Compound  Space group  Theory  Remark  ΔH_mix relative to YAgS₂ (P2/m) and YNaS₂ (P2/m) [meV per atom]
AgNaY₂S₄  Pm, no. 6  LDA  doubtful: the cell and its end members may not have kept one structure  11.39